Simulation summary

orthorhombic Ba$_{2}$PtAg$_{3}$ (space group Fmmm) | DFT (r2SCAN) | mean Bader atomic volume of barium 27.6 Å^3 | mean Bader atomic volume of platinum 32.5 Å^3 | mean Bader atomic volume of silver 27.5 Å^3
Ce₃S₈Tl₃U (space group R3̄m) | r²SCAN+rVV10 | mean Bader atomic volume of thallium 32.0 Å^3 | mean Bader atomic volume of cerium 20.6 Å^3 | mean Bader atomic volume of uranium 19.7 Å^3 | mean Bader atomic volume of sulfur 31.8 Å^3
triclinic InPSeS$_{3}$ (space group P1) | r²SCAN+rVV10 shifted to the HSE06 gap | refractive index n for 589 nm light polarised at 10° to the c axis 2.50 | principal refractive index at 589 nm (22° from b) 2.57 | index of refraction at 589 nm along a principal axis tilted 28° from a 2.61
monoclinic Rb$_{2}$Ba$_{3}$I$_{8}$ (space group C2/m) | r²SCAN+rVV10 | E$_{f}$ -1.9 eV/atom
NiMn2Te2 (space group Ibam) | r²SCAN+rVV10 | principal EFG component V$_{zz}$ at the Ni site -0.34 ×10²¹ V/m² | asymmetry parameter η of the Ni EFG tensor 0.43 | size of the Ni NMR quadrupolar coupling C$_{Q}$ 1.33 MHz | highest ν$_{NQR}$(Ni) 0.685 MHz | principal EFG component V$_{zz}$ at the Mn site 4.04 ×10²¹ V/m² | asymmetry parameter η of the Mn EFG tensor 0.72
tetragonal LaZrIn$_{6}$ (space group P4/mmm) | DFT (r2SCAN) | elastic stiffness constant C$_{11}$ 103 GPa | elastic stiffness constant C$_{12}$ 48.0 GPa | elastic stiffness constant C$_{13}$ 46.8 GPa | elastic stiffness constant C$_{33}$ 104 GPa | elastic stiffness constant C$_{44}$ 30.7 GPa | elastic stiffness constant C$_{66}$ 27.4 GPa
tetragonal La$_{6}$Au$_{3}$N$_{2}$ (space group I4/mmm) | DFT (r2SCAN) | free-carrier plasma energy without interband screening 3.09 eV | smallest principal Drude plasma energy ħω_p 0.89 eV | energy of the lowest plasmon mode 11.30 eV | localised surface plasmon Q factor (−ε$_{1}$/ε$_{2}$) for 633 nm light 0.42 | α$_{s}$ (opaque sample) 43 % | daylight transmittance of a 10 nm film 49 %
Ti2RhPtGa2 (space group P-6m2) | DFT (r2SCAN) | electronic density of states at the Fermi level N(E$_{F}$) 0.62 per eV per atom
rhombohedral Hf$_{6}$Al$_{7}$ (space group R$\bar{3}$m) | DFT (r2SCAN) | E$_{f}$ -0.5 eV/atom
triclinic C$_{12}$H$_{14}$N$_{2}$S$_{6}$ (space group P$\bar{1}$) | hybrid DFT (HSE06) | calculated minimum direct band gap 1.73 eV | calculated band-gap energy (incl. SOC) 1.63 eV
RbLi₂Ga₂(BO₃)₃ (space group P2/c, No. 13) | DFT (r2SCAN) | mean Bader atomic volume of rubidium 25.4 Å^3 | mean Bader atomic volume of lithium 2.9 Å^3 | mean Bader atomic volume of gallium 8.5 Å^3 | mean Bader atomic volume of boron 1.5 Å^3 | mean Bader atomic volume of oxygen 16.2 Å^3
monoclinic ZnMoF$_{5}$ (space group P2$_{1}$/c) | r²SCAN+U | average molybdenum spin moment with its induced spin polarisation included 3 μ_B
ZrPd5In4 (space group P4/mmm) | DFT (r2SCAN) | free-carrier plasma energy without interband screening 5.23 eV | smallest principal Drude plasma energy ħω_p 3.43 eV | energy of the lowest plasmon mode 11.72 eV | localised surface plasmon Q factor (−ε$_{1}$/ε$_{2}$) for 633 nm light 0.63 | α$_{s}$ (opaque sample) 36 % | daylight transmittance of a 10 nm film 41 %
monoclinic CdZnTe$_{2}$ (space group Cm) | hybrid DFT (HSE06) | calculated energy gap 1.8 eV
Y2MgPt3Ge4 (space group P-4m2) | DFT (r2SCAN) | interband imaginary permittivity ε″ at 0.5 eV 57 | interband imaginary permittivity ε″ at 0.75 eV 41 | interband imaginary permittivity ε″ at 1 eV 28 | interband imaginary permittivity ε″ at 1.25 eV 16 | interband imaginary permittivity ε″ at 1.5 eV 14 | interband imaginary permittivity ε″ at 2 eV 13
monoclinic Cu$_{3}$In$_{2}$Cr$_{4}$Se$_{12}$ (space group C2/m) | DFT (r2SCAN) | magnetization 0.26 T | spin polarisation at the Fermi level 42 %